When one N atom replacing one O atom in a-InGaZnO4 at a reduced density of 5.24 g/cm³ (site: O, original coordination: 2 Ga (1.81, 1.85 Å) + 1 Zn (2.01 Å), Fermi level: CBM, reference states: ½N2 and ½O2) is calculated with r2SCAN (remark: a learned potential made the glass; not checked against measurements, and a related check on crystals missed; one site in one model; may include the glass's own relaxation; includes a lasting rearrangement of the glass), the formation energy (charge -1) is 4.21 eV.

We ran r2SCAN+rVV10 on a surface O atom (bonded to Si, and to Hf of the adsorbate; 0.6 Å below the adsorbate-free surface's top heavy atom; one of 2 alike) beside the adsorbed product of the step O-H* + O-Hf(NEt2)3* → (O)2Hf(NEt2)2* + HNEt2 (earlier: Hf(NEt2)4 binds at O-H and loses NEt2 as HNEt2) on a-SiO2 (4.1 OH/nm²) (adsorbed at a surface density of 0.69 × 10¹⁴ per cm²) (remark: one small patch, and a learned potential made the glass; the surface is metastable, as it has a lower form; the product may have lower forms) and found that its bond length O-Si is 1.59 Å and its bond length O-Hf (to the adsorbate) is 1.98 Å.

When decomposition of adsorbed CHNH2 to adsorbed NH2 and adsorbed CH on the Mo(110) surface is calculated with optB88-vdW//rev-vdW-DF2 (remark: the same calculation in rev-vdW-DF2 missed its lab check), the activation barrier from the adsorbed reactant is 0.59 eV.

When Y on Zr's site next to interstitial H in HfZrO4 (Pc) (polar orthorhombic phase, Hf and Zr in alternate (001) planes, charge 0) is calculated with r2SCAN (remark: such values missed their lab check), the initial-state O 1s binding-energy shift from the perfect crystal (one atom 1.4 Å from the defect's centre) is 1.58 eV, the initial-state O 1s binding-energy shift from the perfect crystal (one atom 1.8 Å from the defect's centre) is -0.16 eV, the initial-state O 1s binding-energy shift from the perfect crystal (one atom 2.1 Å from the defect's centre) is -0.16 eV, the initial-state O 1s binding-energy shift from the perfect crystal (one atom 2.5 Å from the defect's centre) is 0.06 eV, the initial-state O 1s binding-energy shift from the perfect crystal (one atom 2.6 Å from the defect's centre) is -0.38 eV and the initial-state O 1s binding-energy shift from the perfect crystal (one atom 2.8 Å from the defect's centre) is -0.21 eV.

We ran rev-vdW-DF2 on HI adsorbed on Al/Ni-terminated NiAl(110) precovered with 4.3 I per nm² (0.94 nm² cell) (remark: this method missed its lab check on clean surfaces; an adsorbed state may be short-lived; it binds differently on the clean surface) and found that its change in adsorption energy from the clean surface (positive if weaker) is 0.13 eV.

We ran LAK on r2SCAN geometries on an O atom (bonded to 1 Ga and 3 Zn at 1.83 to 2.15 Å) in amorphous 5:1:6 indium-gallium-zinc oxide (defect-free, melt-quenched sample 3) (remark: such values missed their lab check; a learned potential made the glass) and found that its quadrupole coupling C_Q of ¹⁷O is -2.46 MHz.

We ran ωB97M-V/SMD//B3LYP-D4 on the first transition state in the aqueous cleavage of the Si-N bond of Si(NHSiH3)3-NH2 (a cluster model of silicon nitride) by water (helped by F⁻) (3 further explicit waters, etchant at 1 mol/L, associative path; at this point: Si-O forms) and found that its Si-N Wiberg bond order (bond to the leaving group) is 0.57, its intrinsic atomic orbital charge on the central Si is 1.74 e, its intrinsic atomic orbital charge on the leaving N is -0.79 e and its Si-O Wiberg bond order (forming bond) is 0.13.

We ran r2SCAN+rVV10//rev-vdW-DF2 on NH3 adsorbed on Ru(0001) precovered with 1.3 dmbd per nm² (1.59 nm² cell, dmbd: 2,3-dimethylbutadiene) (remark: the same calculation in rev-vdW-DF2 missed its lab check on clean surfaces) and found that its adsorption energy (negative if bound) is -1.08 eV.

We ran rev-vdW-DF2 on the reaction SiHI2* → SiI2* + H* on Si-terminated tetragonal MoSi2(112) and found that its Si-H distance in the transition state (breaking bond) is 1.61 Å, its magnitude of the transition state's imaginary frequency (rigid slab) is 26 cm-1, its net Bader charge on the adsorbate in the transition state is -0.30 e and its zero-point correction to the forward barrier is -0.05 eV.

When the reaction W((CH3)3CN)* + O* → W(CH3C(CH2)(CH3)N)* + OH* on W(110) is calculated with harmonic transition-state theory on rev-vdW-DF2 (remark: this method missed its lab check on barriers; a bond is so stretched that an adsorbate may be little more than its pieces; a ligand is bound by another atom than usual; the barrier may be far too high, as the path may not begin at the reactant's lowest pose), the log10 of the forward rate constant in s⁻¹ (200 °C, per site at unit coverages) is -8.3, the log10 of the forward rate constant in s⁻¹ (300 °C, per site at unit coverages) is -4.6 and the log10 of the forward rate constant in s⁻¹ (400 °C, per site at unit coverages) is -2.0.

We ran r2SCAN+rVV10 on the etch step (*N)2SiF2 + FNO(g) → (*N)SiF3 + *N(NO) (FNO breaking the Si-N back bond; once the site has reacted with 1 HF) on amorphous Si3N4 terminated with 4.3 F atoms and 4.3 NH groups per nm² (fourfold-coordinated Si, initially 1.58/1.58 Å from its F neighbors and 1.72/1.74 Å from its N neighbors, 1.72 Å bond dissociates, 1.16 nm² simulation cell) (remark: not checked against measurements; one patch of a glass that a learned potential made; one site of one small amorphous model; the surface is metastable, as it has a lower form) and found that its adsorption energy before reaction (negative if bound) is -0.48 eV and its reaction energy (from the separated reactants to the product, at the best site found) is -1.64 eV.

When CH3C(CH2)NH2 adsorbed on Si-terminated NiSi2(111) is calculated with detailed balance with unit sticking on optB88-vdW//rev-vdW-DF2 (remark: the same calculation in rev-vdW-DF2 missed its lab check on binding energies), the log10 of the desorption rate constant in s⁻¹ (200 °C) is 5.6, the log10 of the desorption rate constant in s⁻¹ (300 °C) is 7.6 and the log10 of the desorption rate constant in s⁻¹ (400 °C) is 8.9.

We ran r2SCAN on ruthenium on the titanium site (Ru_Ti) in N2TaTi (I41/amd, #141) (ordered phase of the alloy) (remark: not checked against measurements) and found that its solution energy (against bulk Ru and bulk Ti) is 4.50 eV.

We ran CCSD(T)//ωB97X-D3(BJ) on the gas-phase dissociative electron attachment e⁻ + Hf(NH2)2(NMe2) → Hf(NH2)(NMe2) + NH2⁻ (remark: not checked against measurements) and found that its thermochemical threshold energy at 0 K is 3.44 eV.

When decomposition of adsorbed Rh(CH3)(CO)2 to adsorbed Rh(CO)2 and adsorbed CH3 on the Rh(111) surface is calculated with harmonic transition-state theory on RPBE//rev-vdW-DF2, the log10 of the forward rate constant in s⁻¹ (200 °C) is 8.1, the log10 of the forward rate constant in s⁻¹ (300 °C) is 8.9, the log10 of the forward rate constant in s⁻¹ (400 °C) is 9.4 and the log10 of the backward rate constant in s⁻¹ (300 °C, per site at unit coverages) is 9.9.

We ran ωB97M-V//ωB97X-D3(BJ) on the exchange reaction GaF3(g) + AlCl3(g) → GaClF2(g) + AlCl2F(g) (remark: not checked against measurements) and found that its reaction enthalpy at 298 K is -58.5 kJ/mol, its Gibbs energy of reaction at 100 °C and 1 bar is -65.1 kJ/mol, its Gibbs energy of reaction at 200 °C and 1 bar is -66.8 kJ/mol, its Gibbs energy of reaction at 300 °C and 1 bar is -68.6 kJ/mol and its Gibbs energy of reaction at 400 °C and 1 bar is -70.4 kJ/mol.

When the Σ37 (610)[001] symmetric tilt grain boundary in fcc Au is calculated with r2SCAN (remark: this method missed its lab check; a lower structure may exist), the grain boundary energy is 0.378 J/m² and the excess volume per area is 0.35 Å.

When aluminum on the hafnium site (Al_Hf) in monoclinic hafnium(IV) oxide (P21/c, #14) (direction-averaged, q = -1, n_def = 1e20 cm⁻³, carrier-phonon scattering not included) is calculated with r2SCAN + T-matrix and Boltzmann transport (remark: this method missed its lab check on dopants that give free carriers; the defect's scattering is probably a little low; the host's anharmonic force constants fit less well than usual), the reduction of the lattice thermal conductivity at 300 K is 15 % and the added thermal resistivity at 300 K is 13 m K/kW.

We ran r2SCAN on LiTaO3 (lithium metatantalate) (R3c, #161) (LiNbO3 prototype, fully relaxed shear in the (01-12)[0-111] slip system) and found that its true shear stress (at 19.2% shear strain) is 13.5 GPa and its true shear stress (at 21% shear strain) is 9.63 GPa.

When F on C's site in 4H-SiC (P63mc) (in its lowest form at each charge) is calculated with HSE06 (remark: not checked against measurements), the lowest principal value of the elastic dipole (positive if it expands the crystal) (charge +1, Fermi level at the valence band top) is -4.3 eV, the middle principal value of the elastic dipole (positive if it expands the crystal) (charge +1, Fermi level at the valence band top) is 5.6 eV and the highest principal value of the elastic dipole (positive if it expands the crystal) (charge +1, Fermi level at the valence band top) is 17.9 eV.

When the reaction SnCl2(OH)2(g) + e⁻ → SnCl2(OH)(g) + OH⁻(g) is calculated with PBE0-D3(BJ)//ωB97X-D3(BJ) (remark: not checked against measurements), the thermochemical threshold energy at 0 K is 1.91 eV.

When a platinum interstitial defect (Pt_i) in wurtzite gallium mononitride (overall spin moment 0 μB when the defect charge is +4, 1 μB when it is +3) is calculated with r2SCAN (remark: one charge is never the lowest (negative U); one charge would lose its carrier to a band), the mass-weighted displacement ΔQ between the charge states (+4/+3) is 2.55 amu^½ Å and the largest displacement of an atom between the charge states (+4/+3) is 0.22 Å.

We ran PBE0-D3(BJ)/SMD//B3LYP-D4 on aqueous-phase Si–H scission of SiH3-H by the HF2⁻ ion (microsolvated by 3 extra waters, 1 mol/L etchant, associative route) (remark: this method missed its lab check; the change with temperature is unreliable) and found that its log10 of the Eyring rate per bond in s⁻¹ (80 °C, 1 mol/L of etchant) is 1.4.

We ran transition-state theory on rev-vdW-DF2//r2SCAN+rVV10 (no better than guessing on published processes) on the initial uptake of Hf(NO3)4 after the inhibitor butanethiol (100 Pa; a layer with a one-molecule gap in each cell wherever it stays) on bare copper(111) versus amorphous SiO2, OH coverage 4.1 nm⁻² (precursor partial pressure 10 Pa) (remark: this method missed its lab check on sticking probabilities; first steps on ideal surfaces, not a film's selectivity; one patch of a glass that a learned potential made; the slab has a lower form; this approach missed its lab check on selectivity; uptake on Cu(111) is rough) and found that its log10 of the uptake rate on Cu(111) over that on SiO2 (150 °C) is -19.3 and its log10 of the uptake rate on Cu(111) over that on SiO2 (250 °C) is -15.3.